Formula  Symmetry  Case  Method  Remark  Result
monoclinic ScGaAl2P4  Pm  -  PBE0  -  calculated band gap 2.99 eV
monoclinic CoCu  C2/m  -  PET-OMat-S (machine-learned potential)  -  bulk modulus B 168 GPa
Sc3In2N5  R-3m  -  optB88-vdW  -  calculated widest gap in the density of states around EF 1.228 eV; calculated energy gap between occupied and unoccupied states 1.228 eV
rhombohedral ordered Sc0.5Ga0.5N  R-3m  point defect C_N, substituted fraction x = 1/14  MACE-MPA-0 (machine-learned potential)  -  substitution energy 2.38 eV
Si2GeN4  Imma  neutral Si vacancy (6-fold site), 28-atom cell  r2SCAN+D3(BJ)-ATM  -  calculated widest gap in the density of states around EF 2.199 eV; calculated energy gap between occupied and unoccupied states 2.199 eV
wolframite InTaO4  P2/c  -  DFT-HSE06  -  calculated min. direct gap 5.486 eV
wurtzite BP  P63mc  (10-10) surface, 5.5 Å film  WC  doubtful: it includes the strain energy of another functional's geometry  surface energy per unit area 1.68 J/m²
trigonal ordered In0.5Ga0.5As0.5Sb0.5  P3m1  (11-20) surface, 4.3 Å thick film  DFT-PBEsol  -  mean nearest-neighbor separation 2.511 angstrom; separation of the film's two opposite outermost atomic planes 3.159 angstrom; minimum distance between any two atoms 2.406 angstrom
orthorhombic Si2C  Imm2  (100) surface, 4.8 Å thick film  DFT-PBEsol  doubtful: it includes the strain energy of another functional's geometry  surface energy per unit area 2.08 J/m²
TiCoGe2Si2  R3m  -  optB88-vdW  -  density of states within about 0.4 eV of the Fermi energy 0.408 states/eV per atom
VCoSi  F-43m  (110) surface, 9.6 Å film  DFT-PBE  -  mean nearest-neighbor separation 2.285 angstrom; separation of the film's two opposite outermost atomic planes 7.571 angstrom; minimum distance between any two atoms 2.251 angstrom
A15 Mo3Os  Pm-3n  point defect V_Os^{×}, 32-atom supercell, Mo-rich conditions  DFT-PBEsol  -  defect formation enthalpy ΔHf 3.31 eV